First-principles data

[GFN1-xTB (tight binding)] ordered In₀.₅Ga₀.₅N [P4̄m2], ε_biax = -0.5% in the (001) plane: atomic volume = 14.8 Å³/atom
[DFT (LDA)] ordered YSc₀.₅Ga₀.₅N₂ [R3m]: conduction-band effective mass = 0.29 m₀